Calculated properties

| crystal | space group | case | theory | remark | result |
|---|---|---|---|---|---|
| gaseous SiCpF | - | name: (cyclopentadienyl)fluorosilicon | binary-encounter-Bethe (BEB) theory on G0W0 levels//ωB97X-D3(BJ) | this method missed its lab check | peak total electron-impact ionization cross section 16.0 Å² |
| CaO in the rock-salt structure with Mg occupying 4 of the 16 Ca sites in the cell | - | one quasi-random cell, stress-free, space group Cm | r2SCAN+rVV10 | not checked against measurements | mean bond length of Ca 2.351 Å; shortest bond of Ca 2.294 Å; effective coordination number of Ca 5.9; largest displacement of Ca from its ideal site 0.07 Å; mean bond length of Mg 2.221 Å; shortest bond of Mg 2.154 Å |
| reaction MoO2(acac)2(g) + 3 Si2H6(g) → Mo(s) + 2 CH2CCHCCH(g) + 6 SiO(g) + 12 H2(g) | - | acac: acetylacetonate | ωB97M-V with measured sublimation enthalpies | this method missed its lab check | reaction enthalpy at 298 K 13.41 eV |
| oxygen vacancy (V_O) close to the interface between amorphous Y2O3 and amorphous SiO2 | - | 1.3 Å into the amorphous Y2O3 from interface 1, total charge 0, reaction: among the atoms of the O vacancy + H2, a step that breaks Y-O, Y-H, Y-O and Y-H and forms Y-H, Y-O, Y-H and Y-H | r2SCAN + harmonic transition-state theory | one path at one site in one model; a more direct path may be much lower; an end point may not be fully relaxed; more than one step, with one saddle converged; only H's modes are counted, with one too many at the saddle; no tunnelling; not checked against measurements | kinetic isotope effect on the forward rate, hydrogen over deuterium (at 125 °C) 1.0; kinetic isotope effect on the forward rate, hydrogen over deuterium (at 400 °C) 1.0 |
| gaseous SiF3(hmds)⁺ | - | doublet, cation of: (bis(trimethylsilyl)amino)trifluorosilane | ωB97X-D3(BJ) | - | Si-F distance (center to ligand) 1.562 Å; Si-N distance (center to ligand) 1.765 Å; smallest F-Si-F angle (at the central atom) 109 degrees; largest F-Si-F angle (at the central atom) 113 degrees; smallest F-Si-N angle (at the central atom) 107 degrees; largest F-Si-N angle (at the central atom) 111 degrees |
| In-Ga-Zn oxide (amorphous, 1:3:6 metal atomic ratio) | - | Zn atom (bonded to 4 O at 1.92 to 2.07 Å), defect-free, quenched sample 7 | LAK on r2SCAN geometries | such values missed their lab check; a learned potential made the glass | quadrupole coupling C_Q of ⁶⁷Zn 25.4 MHz |
| an O vacancy with added N near the interface of amorphous Al2O3 on amorphous InGa3Zn2O8 | - | 0.4 Å into the amorphous Al2O3 from interface 2 | TASK | one site in one model; shallow levels aren't counted; the defect moves or rebonds away from this site; includes a wider rearrangement of the stack; a more oxidized form may be more stable | stable charge with the Fermi level at the VBM of amorphous InGa3Zn2O8 5 e |
| θ-Al2O3 | C2/m | Hf_Al-H_i pair, in its lowest form at each charge | HSE06 hybrid DFT | not checked against measurements | relaxation volume (charge -1, Fermi level at the valence band top) 15.6 Å³; relaxation volume (charge -1, Fermi level at the conduction band bottom) 8.3 Å³ |